Computed values

formula & space group & case & theory & remark & result \\
\hline
α-cristobalite SiO$_2$(101) slab bearing 4.9 single silanols (≡Si-OH) per square nanometer of surface & - & band of the bend of OH bonded to Hf and Si (the lower in wavenumber of 2 such; one mode per cell) at the reacting site before the step Hf-O-H* + GaMe3 → Hf-O-GaMe2* + CH4 (earlier: HfCl4 binds at O-H and loses Cl as HCl, then H2O replaces the grafted group's Cl with OH, releasing HCl (three times)), 1.6 nm² per periodic cell & r²SCAN+rVV10 & not checked against measurements; less sure, as it couples to atoms that were held & IR band intensity per simulation cell (electric field along the surface normal) 16 km/mol \\
amorphous In-Ga-O with In:Ga = 2:1 & - & O atom (bonded to 1 In and 2 Ga; 2.22 Å from the defect) at interstitial H (charge -1; as H on metal; nearest metals In at 1.8 Å, In at 2.0 Å, Ga at 2.4 Å, Ga at 3.3 Å and Ga at 3.6 Å) & r2SCAN & such values missed their lab check; a learned potential made the glass; usually not the lowest form at this charge & electric quadrupole coupling constant C_Q of the O-17 nucleus 4.58 MHz; quadrupolar asymmetry parameter η$_Q$ 0.48 \\
cubic boron arsenide (BAs) & #216 & under equibiaxial tensile strain in the (110) plane, relaxed along the normal & r2SCAN & - & lowest normal-mode frequency of a small supercell at biaxial strain ε = 14% (centre-of-mass translations omitted, negative for an unstable mode) 4.07 THz \\
rock-salt magnesia & - & nearest-neighbor H$_{i}$–Ga$_{Mg}$ pair, charge +1, spin 1/2, about C4v symmetry, nucleus: Mg with 6 O at 1.93 to 2.12 Å, 2.97 Å from the atom with the most spin & HSE06 & this charge is never the stable one & C$_Q$(²⁵Mg) -6.78 MHz; electric field gradient asymmetry parameter 0.00; integrated spin magnetization in the atom's Voronoi volume 0.012 electrons; N$_s$↑ − N$_s$↓ in the atom's PAW sphere 0.004 electrons; site-projected net spin of p character (PAW sphere) 0.004 electrons; d-projected spin magnetization within the atom's PAW sphere 0.002 electrons \\
clean Rh(111) & - & In atom (bonded to 3 Cl, and to 3 Rh of the surface) of intact adsorbed InCl3, θ = 1.01 nm⁻² & RPBE ΔSCF on r²SCAN+rVV10 geometries & its lab check passed, but had no case like this; its calibration, in a metal, may not carry over; at best metastable, as a reacted form is lower & E$_B$(In 3d5/2) (E$_F$ = 0, calibrated to one experimental line) 443.90 eV \\
bare, unpassivated (10$\bar{1}$0) AlN & - & F atom (bonded to Al of the surface) of reacted F2 (split into 2 × F (on Al)), θ = 1.08 nm⁻² & HSE06 ΔSCF on r²SCAN+rVV10 geometries & its lab check passed, but had no case like this; other products may be lower & F 1s binding energy (referenced to the vacuum level of the adsorbate-free surface, calibrated to one measured line) 689.10 eV \\
amorphous In-Zn-O with In:Zn = 5:1 & - & Zn atom (bonded to 4 O; 2.38 Å from the defect) at interstitial H (charge +1; as a hydroxyl; nearest metals Zn at 2.4 Å, In at 2.7 Å, In at 2.8 Å, In at 3.0 Å and In at 3.5 Å) & r2SCAN & not checked against measurements; a learned potential made the glass; without the cell's charged background, about 0.2 eV higher per unit of positive charge; with the core hole its sign may differ & initial-state chemical shift of the Zn 1s binding energy from its mean in the defect-free film 0.15 eV; ΔE$_B$(Zn 1s, initial state) with respect to the same site in the defect-free cell 0.23 eV \\
V_O+H near the a-Al$_2$O$_3$/SnO(001) interface & - & d$_{int}$ = 1.1 Å (in a-Al$_2$O$_3$, from interface #1) & TASK & one site in one model; one charge is only metastable; a nearby site is lower; a lower state of another sort isn't counted; the same calculation in HSE06 missed its lab check & (+1/0) charge transition level above the VBM of SnO 1.17 eV; (+1/-1) charge transition level above the VBM of SnO 0.71 eV \\